Simulation summary

[DD-RSH-CAM] zinc blende Ge₀.₅Si₀.₅ (F4̄3m), Fᵢ center (remark: a lower state may be missing; this method missed its lab check): highest stable defect charge state = 1 e, lowest thermodynamically stable charge state = -1 e